1. Sc2ZrO (space group #65): the RPA on the bulk modulus (on r²SCAN's orbitals) bulk modulus in the random-phase approximation 104 GPa
2. PdH (palladium hydride) (space group #225): r2SCAN shear modulus of elasticity 38 GPa, E-modulus 107 GPa
3. Fe21Ga7O40 (space group #1): r²SCAN+U mean atomic volume 10.8 Å³/atom
4. CoPtSn2 (space group #164): PBEsol mean atomic volume 18.1 Å³/atom
5. Fe6Ta4O19 (space group P-31m): HSE06 theoretical direct gap Eg^dir 3.65 eV, density 5.27 g/cm^3, formation energy ΔEcp relative to the most competing phases 158 meV atom⁻¹
6. La2PdAg2Bi4 (space group P21/m): r²SCAN+rVV10 density 10.04 g/cm^3, formation energy ΔEcp relative to the most competing phases 14 meV atom⁻¹, cohesive energy Ec 3.94 eV atom⁻¹, DOS at the Fermi level 0.46 per eV per atom
7. La4SbO4I (space group #10): r²SCAN+D4 mean atomic volume 22.7 Å³/atom
8. Li5Fe3O8 (space group #21), double counting: following, bands: pbesol, kelvin: 600: PBEsol+DMFT at 600 K spectral weight on magnetic ions normalised to the total at the poorer edge of the DMFT energy gap, assigned 0 if there is no gap or a broad band sets it 3 %